Calculated properties

r2SCAN+rVV10 predicts that the (11-20) surface plane of hexagonal molybdenum phosphide (MoP) [P-6m2, no. 187] (thickness t = 8.0 Å) has a D(E) averaged from about 0.2 eV below to about 0.2 eV above EF of 0.887 states/eV per atom.
DFT-LDA gives a (001)-oriented film of ZnLi (ca. 7 Å thick, outermost lithium exchanged for magnesium) (remark: doubtful) a D(E) averaged from about 0.2 eV below to about 0.2 eV above EF of 0.314 states/eV per atom.
r2SCAN+D3(BJ) gives monoclinic SnVS4 [C2/m, no. 12] a D(E) averaged from about 0.2 eV below to about 0.2 eV above EF of 0.306 states/eV per atom, a spin polarization near EF of 87.36 % and a max. atomic spin moment ms of 1.098 μ_B.
revPBE gives CrB-type calcium monosilicide a D(E) averaged from about 0.2 eV below to about 0.2 eV above EF of 0.444 states/eV per atom.